Compound; Case; Theory; Remark; Result
gaseous SeMe(OSiMe3); name: methyl(trimethylsiloxo)selenium; ωB97X-D3(BJ); -; "q_Hirshfeld(Se) 0.13 e; Hirshfeld (stockholder) charge of the coordinated methyl group 0.03 e; Hirshfeld group charge on the trimethylsiloxy ligand -0.16 e"
gaseous SeH(NiPr2)⁺; doublet, cation of: (diisopropylamido)hydridoselenium; ωB97X-D3(BJ); the ion is at best metastable; "q_Hirshfeld(Se) 0.36 e; Hirshfeld net atomic charge of the lone H substituent at the central Se 0.09 e; Hirshfeld group charge of the N(i-Pr)₂ ligand 0.55 e; net Hirshfeld spin population at the Se site 0.37; spin population (Hirshfeld) of the terminal hydrogen attached to the central selenium 0.01; stockholder spin population of the NiPr2 ligand 0.62"